First-principles data

r²SCAN predicts that Be2 Cu1 F8 Sr1 (C2/m) has a net magnetization of 0.078 T.
r2SCAN+U shifted to the HSE06 gap predicts that trivanadium pentoxide (P-1) has a refractive index n at 21° from [010] (λ = 589 nm) of 3.02, a refractive index at 589 nm at 28° to the c axis of 3.13 and a n(589 nm) at 56° from the a axis of 3.75.